* C4H12Br4CuN2 (C2/c): r2SCAN+rVV10 elastic tensor component C44 2.7 GPa, elastic tensor component C55 7.8 GPa, elastic tensor component C66 9.4 GPa, elastic tensor component C15 3.1 GPa, elastic tensor component C25 0.8 GPa, elastic tensor component C35 -1.2 GPa